Calculated properties

r2SCAN on r2SCAN+rVV10 geometries run on a free-standing (-101) film of 8 cation layers cut from monoclinic (P21/c) HfO2, with 2 H2O taken up on each face per 35 Å² cell (remark: not checked against measurements; sensitive to the arrangement of H) finished: vacuum-level difference ΔE_vac between the two sides (absolute value) = 0.00 eV
r2SCAN on r2SCAN+rVV10 geometries run on isolated slab with 6 metal-atom layers built from bulk P21/c ZrO₂ in the (100) orientation, 2 H₂O(ads) per side per cell, cell area 28 Å² (remark: not checked against measurements; sensitive to the arrangement of H) finished: vacuum-level difference ΔE_vac between the two sides (absolute value) = 0.00 eV